Computed values

B3LYP-D4/C-PCM with 12 explicit outer waters gives [Cu(C3H4N2)(H2O)3]⁺(aq) (roughly seesaw, singlet, ligand bound by 1 ring N, protonated at ring N; ligand, in any protonation state: pyrazole) a mean coordination bond length ⟨Cu–N(ring)⟩ of 1.969 Å, a mean copper–oxygen distance for inner-sphere water ligands of 2.190 Å, a number of solute–H···OH₂ hydrogen bonds to the outer waters of 7 and a number of hydrogen bonds accepted from outer-sphere water molecules of 3.

B3LYP-D4/C-PCM with 12 explicit outer waters gives aqueous [Cu(C2H2N3)(H2O)2] (trigonal planar, singlet, ligand bound by 1 ring N; ligand, in any protonation state: 1,2,3-triazole) a mean coordination bond length ⟨Cu–N(ring)⟩ of 1.923 Å, a mean copper–oxygen distance for inner-sphere water ligands of 2.126 Å, a number of solute–H···OH₂ hydrogen bonds to the outer waters of 4 and a number of hydrogen bonds accepted from outer-sphere water molecules of 6.